Computed values

Calculations on Hf2B3C (Imm2) (on the lattice of Y2B3C) with HSE06 yield a near-Fermi-level density of states (DOS, window half-width ≈ 0.2 eV) of 0.288 states/eV per atom.